Computed values

## PtAl2 (platinum dialuminide) in Fm-3m, slip by 1/2[1-10] on (111), glide plane in the 1.71 Å interlayer gap
r2SCAN results
remark: not checked against measurements
unstable stacking fault energy γ_usf with relaxation only normal to the slip plane: 1371 mJ/m²
fraction of the full slip at which the generalized stacking fault energy peaks, relaxed only along the normal: 0.5
τ_max (relaxed only along the normal): 10.59 GPa

## Si at the Σ7 (321)[-111] symmetric tilt grain boundary in fcc Ir, substituting for Ir 2.0 Å from the boundary plane, one solute atom per 0.83 nm²
r2SCAN results
remark: this method missed its lab check
impurity segregation energy with respect to the substitutional position in bulk Ir (negative = attractive): -0.12 eV

## isolated system of one neutral hydrogen atom and one neutral chlorine atom, head-on impact, CM-frame energies, lowest electronic state obtained
scalar-relativistic LDA results
remark: not checked against measurements
classical turning point at 1000 eV: 0.1215 Å
classical turning point at 3000 eV: 0.0567 Å

## a-InGaZnO (In:Ga:Zn = 4:2:3), Zn atom (neighbours O at 1.85, 1.90 and 2.04 Å; nearest metal Ga at 3.15 Å; 1.81 Å from the defect) at an O vacancy (charge +2; the missing O was bonded to 2 In, 1 Ga and 1 Zn; nearest metals Zn at 1.8 Å, Ga at 2.5 Å, In at 2.6 Å, In at 2.7 Å and Zn at 3.5 Å)
HSE06 ΔSCF on r2SCAN geometries results
remark: not checked against measurements; a learned potential made the glass; the structure isn't a minimum in HSE06; without the cell's charged background, about 0.2 eV higher per unit of positive charge
Zn 2p XPS binding energy shift vs. the mean over Zn atoms in the defect-free film: 0.69 eV